Simulation summary

PBE0 predicts that ordered KAlSe0.5S1.5 (P1, No. 1) (remark: doubtful: it includes the strain energy of another functional's geometry) has an E_mix (ref. KAlS2 and KAlSe2, both C2) of -1.960 meV/atom. DFT-LDA gives AlKSeS (C2, No. 5) (remark: doubtful: it includes the strain energy of another functional's geometry) an E_mix (ref. KAlS2 and KAlSe2, both C2) of 6.331 meV/atom.